First-principles data

1. NiCuAl [No. 156]: DFT-PBE DOS within ~0.2 eV of EF 0.547 states/eV per atom, average band velocity magnitude at EF 4.820 10⁵ m/s
2. MoOs₂Al [No. 225]: DFT-PBEsol (remark: without LO-TO splitting) ω_max(Γ) 324 cm⁻¹
3. TaIrCoAl [No. 99]: SevenNet-0 (machine-learned potential) ΔHf -0.64 eV per atom
4. ordered CdS₀.₅Se₀.₃₇₅Te₀.₁₂₅ [No. 6]: MACE-MPA-0+D3(BJ) (machine-learned potential) average volume per atom 27.7 Å³/atom